We ran MACE-MPA-0+D3(BJ) (machine-learned potential) on BaSrCuO2Br [R3m] (1 + 1 superlattice) and found that its bulk modulus B_0 is 44 GPa. When Co2Sb2PS [Pm, monoclinic] is calculated with LDA, the calculated band gap E_g is 0.00 eV. We ran PBE on ZnHgSTe [P3m1, trigonal] and found that its average volume per atom is 28.2 Å³ per atom. We ran PET-MAD-S 1.6 (machine-learned potential) on Cs4PdPtC4 [P-3m1, trigonal] ((2+2) SL) and found that its average volume per atom is 29.2 Å³ per atom. When KLaHf2O6 [P4/mmm] is calculated with MACE-MPA-0+D3(BJ) (machine-learned potential), the C44 is 77.65 GPa, the maximum phonon frequency at Γ (simulation cell) is 787.1 cm⁻¹, the ν (Hill average) is 0.280, the speed of sound (longitudinal, polycrystalline) is 6.297 km/s, the transverse acoustic velocity v_T in polycrystalline form is 3.484 km/s and the θ_D^el is 481.8 K. When Ga6P5As [Cm, monoclinic] is calculated with r2SCAN0, the calculated band gap E_g is 3.07 eV. When HfVO4 [Cmmm] (1 + 1 superlattice) is calculated with PBEsol, the mean separation ⟨d⟩ between hafnium and its 6 closest neighbors is 2.072 angstrom. We ran LDA on FePtNi2 [Pmm2, orthorhombic] and found that its magnetization M is 1.17 μB per atom. When MnP-type PtSi is calculated with rSCAN (remark: doubtful: the average over energy may be far from the value at the Fermi level itself, and can even change the other way), the mean density of states in a window of roughly ±0.4 eV centred on E_F is 0.221 states/eV per atom. When a free-standing 2D crystal of ordered In0.5Ga0.5Se (180°-twisted bilayer with Se in the hollow position) is calculated with HSE06, the calculated E_g (direct) is 1.801 eV. We ran PW91 on MoSiC2 [P63mc, hexagonal] and found that its formation energy from the elements is 0.23 eV per atom. We ran PBE+D3(BJ) on 1T-TiS2 [P-3m1, trigonal] and found that its mean density of states in a window of roughly ±0.4 eV centred on E_F is 0.220 states/eV per atom. When a free-standing 2D crystal of PbI2 (parallel bilayer, I-on-Pb stacking) is calculated with MACE-MPA-0+D3(BJ) (machine-learned potential), the bilayer E_bind per unit area is 0.183 J/m2. We ran PBE on ZrTiN [Pmn21] and found that its mean density of states in a window of roughly ±0.4 eV centred on E_F is 0.544 states/eV per atom. We ran PET-OMAD-S (machine-learned potential) on YScAlN3 [P2/m, monoclinic] ((1+1) SL) and found that its bulk modulus B_0 is 190 GPa. We ran PBE+D3 on a free-standing 2D crystal of SbGaSe2S (parallel bilayer, Se-on-S stacking) (remark: doubtful) and found that its electron affinity is 4.84 eV.